DFT results

Q: What does hybrid DFT (HSE06) give for Mo3WSe5Te3 (Pm)?
A: The calculated widest gap near the Fermi level is 1.258 eV and the calculated gap between filled and empty levels is 1.258 eV.

Task: estimate the DFT (r2SCAN) result for an indium-on-lead substitution in PbFrF3 (R3c) (1 in every 6 substituted).
Answer: substitution energy 0.85 eV